Simulation summary

Task: estimate the GGA-PBEsol result for Sc5S2 in C2/c.
Answer: electronic density of states near the Fermi level (within about 0.4 eV) 1.022 states/eV per atom

Q: What does GGA-PBEsol give for Ni2Si2Zr(100) surface in I4/mmm (t_film = 5.6 Å)?
A: The calculated band gap is 0.00 eV.

Q: What does r²SCAN give for the (110) surface of CdZnS2 in Pna21 (10.3 Å film)?
A: The calculated band gap is 2.04 eV.

Task: estimate the HLE17 result for CoCuH6K2(11-20) surface in P-3m1 (t_film = 8.3 Å).
Answer: E_vac − E_CBM 2.96 eV

Task: estimate the r²SCAN result for Ag4Au5(100) surface in I4/mmm (t_film = 13.0 Å) (remark: doubtful).
Answer: electronic density of states near the Fermi level (within about 0.2 eV) 0.213 states/eV per atom

Q: What does r2SCAN+rVV10 give for a neutral La interstitial in LaHfCo10 in Pmmm (24-atom cell)?
A: The electronic density of states near the Fermi level (within about 0.4 eV) is 0.906 states/eV per atom, the spin polarization P close to the Fermi level is -53.00 %, the net magnetic moment of the simulation cell (spin only) is 28.61 μ_B and the maximum site-projected spin moment is 1.878 μ_B.

Q: What does r2SCAN+rVV10 give for AsCo3P2Sc6 in C2?
A: The average volume per atom is 16.6 Å³/atom.

Q: What does r2SCAN+D3(BJ) give for the (110) surface of In2PSb in I-42d (4.4 Å film)?
A: The surface energy per unit area is 0.55 J/m².

Q: What does LDA give for ordered CdS0.8Se0.2(100) surface in I-4 (t_film = 18.6 Å)?
A: The ionization energy is 5.79 eV.

Q: What does HISS give for Al3Ir14Pt in Cmmm (pair arrangement: intermediate)?
A: The electronic density of states near the Fermi level (within about 0.4 eV) is 0.552 states/eV per atom.

Task: estimate the r²SCAN result for neutral antisite ytterbium on the aluminum sublattice (14-fold site) in Al8Cu4Yb in Immm (26 atoms/cell).
Answer: average outward movement of the atoms coordinating the defect site 0.055 angstrom and maximum host-atom displacement Δr_max 0.126 angstrom

Task: estimate the HSE06 result for a neutral nitrogen vacancy (site 1 of 2) in Hf3Mo2N6Nb in R3 (48 atoms/cell).
Answer: electronic density of states near the Fermi level (within about 0.4 eV) 0.221 states/eV per atom

Task: estimate the GGA-PBEsol result for Ba2O6PrSb in R-3.
Answer: calculated width of the largest electronic gap close to EF 2.938 eV and calculated energy gap between occupied and unoccupied states 0.000 eV

Q: What does GGA-PBEsol give for a neutral Ag vacancy (10-fold site) in SrAg8Ga4 in C2/m (26-atom cell, from the pure elements)?
A: The defect formation enthalpy ΔHf is 0.69 eV.

Task: estimate the GGA-PBEsol result for Be2Hf(11-20) surface in P6/mmm (t_film = 7.5 Å).
Answer: electronic density of states near the Fermi level (within about 0.2 eV) 1.002 states/eV per atom

Task: estimate the r2SCAN+SOC result for CaLa2P(11-20) surface in R-3m (t_film = 8.0 Å).
Answer: electronic density of states near the Fermi level (within about 0.2 eV) 1.179 states/eV per atom

Q: What does GGA-PBEsol give for calcium incorporated on the rubidium sublattice (10-fold site) in CoO2Rb5Te in P4/mmm (1 of 20 replaced)?
A: The substitutional energy is 0.18 eV.

Q: What does r2SCAN+D3(BJ)-ATM give for GaMg4Sn(101) surface in P4/mmm (t_film = 7.6 Å)?
A: The surface energy per unit area is 0.72 J/m².

Task: estimate the SevenNet-0 (machine-learned potential) result for P substituting for As in ScZr2As in Cmcm (1 in 6).
Answer: substitutional energy -0.48 eV

Q: What does r²SCAN give for the (110) surface of MnRuCoGa in F-43m (8.2 Å film)?
A: The average nearest-neighbor distance is 2.489 angstrom, the slab thickness d between the centres of the outermost atoms is 6.547 angstrom and the minimum distance between any two atoms is 2.455 angstrom.

Task: estimate the r2SCAN+rVV10 result for FeGeMg2Rh4 in P4/mmm.
Answer: electronic density of states near the Fermi level (within about 0.4 eV) 0.235 states/eV per atom, spin polarization P close to the Fermi level 0.31 % and maximum site-projected spin moment 3.532 μ_B

Task: estimate the MS-B86bl result for a neutral Fe-on-Al antisite in Zr6FeAl2 in P-62m (27-atom cell, from the pure elements).
Answer: defect formation enthalpy ΔHf 1.43 eV

Task: estimate the r²SCAN result for the (010) surface of Sr2NiGe2 in C2/m (6.4 Å film).
Answer: average nearest-neighbor distance 2.641 angstrom, slab thickness d between the centres of the outermost atoms 4.611 angstrom and minimum distance between any two atoms 2.281 angstrom

Q: What does SOGGA give for NiO4Ta(110) surface in I41md (t_film = 4.6 Å)?
A: The E_vac − E_CBM is 6.50 eV.

Task: estimate the PET-OMat-S+D3(BJ) (machine-learned potential) result for ordered CuInTe0.5Se0.5S in P1.
Answer: formation energy per atom -0.37 eV atom⁻¹

Q: What does optB86b-vdW give for hafnium incorporated on the copper sublattice in Cu3N in Pm-3m (1 of 24 replaced) (remark: doubtful: it includes the strain energy of another functional's geometry)?
A: The substitutional energy is -0.29 eV.

Task: estimate the r²SCAN result for CuF3Rb in Cmmm.
Answer: electronic density of states near the Fermi level (within about 0.4 eV) 0.285 states/eV per atom

Task: estimate the SCAN+rVV10 result for Tl2InWO3F3 in R3 (remark: doubtful: it includes the strain energy of another functional's geometry).
Answer: formation energy per atom -2.02 eV atom⁻¹

Q: What does SCAN+rVV10 give for wurtz-stannite CdCu2S4Si?
A: The calculated width of the largest electronic gap close to EF is 1.369 eV and the calculated energy gap between occupied and unoccupied states is 1.369 eV.
Measurements on it find a band gap of 2.45 eV (orthorhombic).

Q: What does r2SCAN+D4 give for AgF2Na in R-3m?
A: The calculated width of the largest electronic gap close to EF is 2.435 eV and the calculated energy gap between occupied and unoccupied states is 2.435 eV.

Task: estimate the SCAN+rVV10 result for Al substituting for In in Ni3InN in Pm-3m (1 in 8) (remark: doubtful: it includes the strain energy of another functional's geometry).
Answer: substitutional energy -0.81 eV

Q: What does HSE06 give for Co substituting for Al in Pt3Al in P4/mbm (1 in 8) (remark: doubtful)?
A: The net magnetic moment of the simulation cell (spin only) is 3.08 μ_B.